DFT results

In3As2P (space group P3m1), wavelength: 850, thickness: 1500, diameter: 30, bias: 3, gap: HSE06, bands: hse06; a photodiode's simulation (drift-diffusion, with HSE06's gap and carriers and r²SCAN+rVV10's spectrum); bandwidth (BW) as a photodiode: 37.39 GHz; quantum efficiency η at λ = 850 nm: 100 %; bandwidth × quantum efficiency: 37.32 GHz; saturation photocurrent density: 4591.1 A/cm²
zirconium tungstate (space group C2/m), wavelength: 193, thickness: 1200, diameter: 40, bias: 3, gap: HSE06, bands: semilocal; a photodiode's simulation (drift-diffusion, with HSE06's gap and AMSET on r²SCAN's bands); bandwidth (BW) as a photodiode: 2.81 GHz; quantum efficiency η at λ = 193 nm: 100 %; bandwidth × quantum efficiency: 2.81 GHz; saturation photocurrent density: 465.0 A/cm²
As$_2$TeO$_8$ (space group P2$_1$/c), wavelength: 266, thickness: 1200, diameter: 40, bias: 3, gap: HSE06, bands: semilocal; a photodiode's simulation (drift-diffusion, with HSE06's gap and AMSET on r²SCAN's bands); bandwidth (BW) as a photodiode: 11.86 GHz; quantum efficiency η at λ = 266 nm: 100 %; bandwidth × quantum efficiency: 11.86 GHz; saturation photocurrent density: 1178.5 A/cm²
potassium metaborate (space group R$\bar{3}$c), wavelength: 193, thickness: 1200, diameter: 40, bias: 3, gap: HSE06, bands: semilocal; a photodiode's simulation (drift-diffusion, with HSE06's gap and AMSET on r²SCAN's bands); bandwidth (BW) as a photodiode: 0.31 GHz; quantum efficiency η at λ = 193 nm: 12 %; bandwidth × quantum efficiency: 0.04 GHz; saturation photocurrent density: 74.1 A/cm²
Cu$_2$HgSiTeS$_3$ (space group Cm); a photodiode's simulation (drift-diffusion, with HSE06's gap and carriers and r²SCAN's spectrum); bandwidth (BW) as a photodiode: 11.71 GHz; bandwidth × quantum efficiency: 6.98 GHz; saturation photocurrent density: 5619.6 A/cm²; quantum efficiency η at λ = 940 nm: 60 %
Zn8TeSe7 (space group F-43m); a photodiode's simulation (drift-diffusion, with HSE06's gap and AMSET on r²SCAN's bands) (remark: for evenly absorbed light, since the calculation absorbs none); bandwidth (BW) as a photodiode: 2.70 GHz; saturation photocurrent density: 420.6 A/cm²
ordered Ga$_{0.5}$Al$_{0.5}$N (space group Pmn2$_1$), wavelength: 248, thickness: 2000, diameter: 50, bias: 3, gap: HSE06, bands: semilocal; a photodiode's simulation (drift-diffusion, with HSE06's gap and AMSET on r²SCAN's bands); bandwidth (BW) as a photodiode: 24.82 GHz; bandwidth × quantum efficiency: 24.82 GHz; saturation photocurrent density: 1673.4 A/cm²
Ge31Si (space group I-43m), wavelength: 940, thickness: 600, diameter: 5, bias: 1.2, gap: HSE06, bands: hse06, electron mobility: 3900, hole mobility: 1900; a photodiode's simulation (drift-diffusion from r²SCAN and HSE06, with an input set by hand) (remark: with an input set by hand); bandwidth (BW) as a photodiode: 132.40 GHz; quantum efficiency η at λ = 940 nm: 78 %; bandwidth × quantum efficiency: 103.38 GHz; saturation photocurrent density: 48636.4 A/cm²